Computed values

[PBE0-D3(BJ)] gaseous BiCl2(NMe2): shortest Bi–Cl bond distance between the central atom and a ligand = 2.433 Å, longest center-to-ligand Bi-Cl distance = 2.468 Å, Bi-L bond length (L bound through N) = 2.101 Å, intrinsic atomic orbital partial charge on the central bismuth = 1.14 e, QTAIM atomic charge q(Bi) at the central atom = 1.53 e